Calculated properties

| crystal | space group | system | method | remark | result |
|---|---|---|---|---|---|
| zinc-blende GaSb | F4̄3m | Na substitutional on Ga, substituted fraction x = 1/16 | r2SCAN | - | cell length a 6.169 angstrom; mean distance between the dopant and its 4 nearest neighbours 2.874 angstrom; volumetric strain based on volume per atom 1.846 % |
| Ba₃O₇Ru₂ | I4/mmm | Cl substitutional on O (site 2 of 3), x_Cl = 3.57% | r2SCAN | - | cell length a 4.057 angstrom; c-axis length 21.51 angstrom; mean distance between the dopant and the closest atom 2.416 angstrom; volumetric strain based on volume per atom 2.518 % |
| CN₃Ti₂Zr₂ | R3m | - | PBEsol | - | cell length a 3.125 angstrom; c-axis length 30.51 angstrom; mass density 6.412 g/cc; average distance from each atom to its closest neighbor 2.181 angstrom; separation of the closest pair of atoms 2.146 angstrom |
| PtS₂Se₄Sn₂ | P3m1 | - | r2SCAN+rVV10 | - | cell length a 3.731 angstrom; c-axis length 17.55 angstrom |
| monoclinic wolframite-type CuWO4 | P2/c | - | r2SCAN | not the ground state | cell length a 4.682 angstrom; b-axis lattice constant 5.513 angstrom; c-axis length 5.070 angstrom |
| rutile GeO2 | P42/mnm | B substituting for Ge, 6.25% B | r2SCAN | - | cell length a 4.426 angstrom; c-axis length 2.851 angstrom; mean distance between the dopant and its 6 nearest neighbours 1.989 angstrom; volumetric strain based on volume per atom 0.018 % |
| Ag₂Al₃ | R3̄m | - | r2SCAN | - | cell length a 2.944 angstrom; c-axis length 32.70 angstrom |
| BaMg₅Ni₂ | C2/m | - | r2SCAN | - | cell length a 9.143 angstrom; b-axis lattice constant 10.41 angstrom; c-axis length 4.271 angstrom; mass density 3.474 g/cc; average distance from each atom to its closest neighbor 2.731 angstrom; average distance between Ba and its 20 nearest neighbours 3.775 angstrom |
| ordered Sb₂Se₁.₅Te₁.₅ | - | Ge substitutional on Sb (site 2 of 4) in a sheet, substituted fraction x = 1/8 | r2SCAN | - | cell length a 4.115 angstrom; b-axis lattice constant 7.120 angstrom; thickness between the outermost atoms 7.197 angstrom; mean distance between the dopant and its 6 nearest neighbours 2.927 angstrom; per-atom area change ΔA/A0 -2.459 % |
| C₃HfTaV | I4mm | - | r2SCAN | - | cell length a 3.146 angstrom; c-axis length 13.25 angstrom; mass density 11.30 g/cc; average distance from each atom to its closest neighbor 2.147 angstrom; separation of the closest pair of atoms 2.123 angstrom |
| LaPtAs | I41md | - | r2SCAN | - | cell length a 4.242 angstrom; c-axis length 15.17 angstrom; mass density 9.952 g/cc; average distance from each atom to its closest neighbor 2.734 angstrom; separation of the closest pair of atoms 2.475 angstrom |
| SnZn2Sb2 | I4cm | - | PBEsol | - | cell length a 8.304 angstrom; c-axis length 7.134 angstrom; mass density 6.657 g/cc; average distance from each atom to its closest neighbor 2.729 angstrom; separation of the closest pair of atoms 2.609 angstrom |
| BaGaPZn₂ | I4mm | - | r2SCAN | - | cell length a 4.529 angstrom; c-axis length 10.20 angstrom |
| ZnInAlTe4 | I-4 | Pb substituting for In, 1 in 8 | r2SCAN | - | cell length a 6.221 angstrom; c-axis length 11.99 angstrom; mean distance between the dopant and its 4 nearest neighbours 2.997 angstrom; volumetric strain based on volume per atom 0.774 % |
| CNNb₂ | P6₃/mmc | Cl substitutional on C, substituted fraction x = 1/8 | r2SCAN | - | cell length a 3.154 angstrom; c-axis length 10.71 angstrom; mean distance between the dopant and its 6 nearest neighbours 2.518 angstrom; volumetric strain based on volume per atom 2.804 % |
| Cl₆K₂S | C2/m | Ga substitutional on S, substituted fraction x = 1/4 | r2SCAN | - | cell length a 11.89 angstrom; b-axis lattice constant 6.866 angstrom; c-axis length 6.868 angstrom; mean distance between the dopant and its 6 nearest neighbours 2.374 angstrom; volumetric strain based on volume per atom -0.481 % |